DFT results

Mn4CoAl5 (P4/mmm), (100) surface, ending in Mn4Co over 5 Al / r2SCAN / WF: 3.92 eV
(001)-oriented La₁₆Ni₈O₃₃ surface (I4̄), outermost layer 4 O, subsurface 4 La, O and Ni₄O₇ / r2SCAN / WF: 3.20 eV
(0001)-oriented Hf₂Ta₂Al₃ surface (P6/mmm), outermost layer Ta, subsurface 2 Hf / r2SCAN / WF: 3.93 eV
TiCuGe2 (P4/nmm), (112) surface, ending in Ge over Ti2Cu2Ge2 / r2SCAN / WF: 4.64 eV
C40 TiSi2 (P6222), (0001) surface, ending in TiSi2 over TiSi2 / r2SCAN / WF: 3.79 eV; vs experiment: TiSi2 (Fddd): work function = 4 eV (approximate mid-value of reported values)
(001)-oriented NpRh₂Ge₂ surface (I4/mmm), outermost layer Ge, subsurface 2 Rh / r2SCAN / WF: 4.60 eV
(001)-oriented SrAuSn₂ surface (Cmcm), outermost layer SrAuSn₂, subsurface SrAuSn₂ / r2SCAN / WF: 3.90 eV
(100)-oriented CuAl2-type dichromium boride surface, outermost layer half a layer of B, subsurface Cr / r2SCAN / WF: 4.65 eV; vs experiment: Cr2B (phase not stated): work function = 2.58 eV (298 K)
(100)-oriented Nb₂Si surface (Pnma), outermost layer Nb, subsurface Nb / r2SCAN / WF: 4.11 eV
Y2IrAgC (P4/mmm), (110) surface, ending in IrAgC over 2 Y / r2SCAN / WF: 4.77 eV
(101̄1)-oriented Sc₃HfAl₈ surface (R3m), outermost layer Al, subsurface Sc, 3 Al and Hf / r2SCAN / WF: 3.97 eV
(001)-oriented Sc₄TeS₂ surface (Cmcm), outermost layer ScTe, subsurface Sc / r2SCAN / WF: 2.83 eV